DFT (r2SCAN) run on iridium boride (Ir2B3) (#166) finished: shear modulus = 82 GPa, Young's modulus = 225 GPa
DFT (r2SCAN) run on VCrRh6 (Pmmn) finished: net moment = 0.00 μB per atom
DFT (r2SCAN) run on Ta4WSi3 (I4/mcm) finished: net moment = 0.00 μB per atom
DFT (r2SCAN) run on lanthanum chromium ruthenium oxide (La2CrRuO6) (#14) finished: spin polarisation of a current along its best direction = 0.0 %, largest altermagnetic splitting = 0.00 eV, mean altermagnetic splitting = 0.000 eV, lead of the best altermagnetic order over the best other = -9.2 meV per magnetic atom